Formula  Case  Theory  Remark  Segregation energy from a substitutional site in bulk Ru (negative if bound) (most stable site) [eV]
Nb at the (10-11)[1-210] symmetric tilt grain boundary of hcp Ru  one solute atom per 0.66 nm²  RPBE  the same calculation in r2SCAN missed its lab check  -0.37